Computed values

We ran DFT (PBEsol) on Cd2GeSiAs2P2 (space group C2) (remark: doubtful) and found that its mean electronic relative permittivity is 13.61 and its long-wavelength refractive index (mean over directions) is 3.688. When tetragonal MgB2S4 (space group I4/m, tetragonal) is calculated with DFT (PBEsol), the mean electronic relative permittivity is 5.734, the long-wavelength refractive index (mean over directions) is 2.394 and the birefringence (extraordinary less ordinary index) is 0.249. When monoclinic KSbTe2 (space group C2/c, monoclinic) is calculated with DFT (PBEsol) (remark: doubtful), the mean electronic relative permittivity is 9.321 and the long-wavelength refractive index (mean over directions) is 3.053. When trigonal B6Sb5P (space group P31m, trigonal) is calculated with DFT (r2SCAN) (remark: doubtful), the mean electronic relative permittivity is 10.55 and the long-wavelength refractive index (mean over directions) is 3.248. When Cs2SrCdCl6 (space group Fm-3m) (+1.6% biaxial strain in the (110) plane, other dimensions held) is calculated with r2SCAN+D4, the mean electronic relative permittivity is 2.700 and the long-wavelength refractive index (mean over directions) is 1.643. We ran DFT (r2SCAN) on KMgAuSe2 (space group P2/c) and found that its mean electronic relative permittivity is 4.610 and its long-wavelength refractive index (mean over directions) is 2.147. When rhombohedral ZnSnO3 (space group R32, rhombohedral) is calculated with DFT (PBEsol) (remark: doubtful), the mean electronic relative permittivity is 4.912, the mean lattice thermal conductivity at 300 K is 5.825 W/(m K), the lattice thermal conductivity across the c axis at 300 K is 5.513 W/(m K), the lattice thermal conductivity along the c axis at 300 K is 6.451 W/(m K), the mean lattice thermal conductivity at 300 K with a single isotope of each element is 5.885 W/(m K) and the long-wavelength refractive index (mean over directions) is 2.216. We ran AK13 on monoclinic Be2Cd2Se3S (space group Cm, monoclinic) (constrained to the Be2Zn2Se3S lattice) and found that its mean electronic relative permittivity is 5.513 and its long-wavelength refractive index (mean over directions) is 2.348.